DFT results

formula & symmetry & case & theory & result \\
\hline
SrGeO2(OH)2 & Cc & - & derived from HSE06, and from the study of self-trapping (r²SCAN, with the carrier's self-interaction removed), with any spin-orbit correction & calculated separation of the self-trapped hole level from the CBM (any SOC correction included in the gap) 3.11 eV \\
BaTi4O9 & Pmmn & interstitial Al & r²SCAN, against HSE06's band edges & depth of the defect's deepest level from the nearer band edge 0.63 eV \\